crystal, space group, system, theory, result
Pt₅AgSi, P4/mmm, "Al-for-Si substitution (Al_Si), 1 in every 4 substituted", r2SCAN+SOC, substitution energy 0.25 eV
SnGeN2, Ima2, "Al substituting for Sn, 1 in 8", r²SCAN, net spin moment of the cell 1 μB; largest spin moment on one atom 0.059 μB